Computed values

## interfacial N at coincident Mo(001)/TiN(001), one solute atom per 0.79 nm², matched at 8:9 surface cells, rotated by 45°, TiN strained by -0.7% and -0.7%
r2SCAN meta-GGA results
remark: not checked against measurements; an idealized interface, with no sites tried inside the TiN
free surface segregation energy, bulk Mo interstitial site → TiN fracture surface (negative when surface-bound): 0.28 eV